- monoclinic In4Ga2Se5S in No. 8, free-standing 2D crystal, 2 ML: DFT (LDA) direction-averaged hole mass m_h (harmonic mean) 2.372 m_e
- vacancy-ordered double perovskite cesium tellurium chloride in No. 225: PBE+D3(BJ) direction-averaged hole mass m_h (harmonic mean) 2.228 m_e
- rhombohedral GaYO3 in No. 167: DFT-PBE direction-averaged hole mass m_h (harmonic mean) 1.182 m_e
- rhombohedral BiSbSeTe2 in No. 160: LAK direction-averaged hole mass m_h (harmonic mean) 0.149 m_e